{"formula": "Hf3Se4", "sg": "C2/m", "xc": "r2SCAN+SOC", "remark": "doubtful: it includes the strain energy of another functional's geometry", "ΔHf [eV per atom]": -1.35}
{"formula": "Sr₄BiTe₂Br", "sg": "I4/mmm", "xc": "PBEsol", "ΔHf [eV per atom]": -1.60}
{"formula": "B3Si", "sg": "Imma", "xc": "GAM", "remark": "doubtful: it includes the strain energy of another functional's geometry", "ΔHf [eV per atom]": -0.03}
{"formula": "LaCuS₂", "sg": "P3m1", "xc": "PBEsol", "ΔHf [eV per atom]": -1.40}
{"formula": "Pd₆ZnSi", "sg": "I4/mmm", "xc": "PBEsol", "ΔHf [eV per atom]": -0.42}
{"formula": "ordered BeCu₂Sn₀.₅Ge₀.₅S₄", "sg": "C2", "xc": "PBEsol", "remark": "doubtful: it relaxed to a cell whose proportions differ from the given one's by over 8%", "ΔHf [eV per atom]": -0.56}
{"formula": "In₄Ga₂PAs₅", "sg": "Pm", "xc": "PET-MAD-S 1.6 (machine-learned potential)", "ΔHf [eV per atom]": -0.39}
{"formula": "Ir₅ZnAl₄", "sg": "P4/mmm", "xc": "r2SCAN", "ΔHf [eV per atom]": -0.92}
{"formula": "Cs2SrSnGeSe4", "sg": "Cm", "xc": "r2SCAN", "ΔHf [eV per atom]": -1.21}
{"formula": "Mn4Fe7RhSi4", "sg": "P-43m", "xc": "PET-OMat-S (machine-learned potential)", "ΔHf [eV per atom]": -0.37}
{"formula": "Ag₂Cu₃", "sg": "P4/nmm", "xc": "r2SCAN", "ΔHf [eV per atom]": 0.05}
{"formula": "Mg₆Zr₃Sc₅", "sg": "Amm2", "xc": "PBEsol", "ΔHf [eV per atom]": -0.05}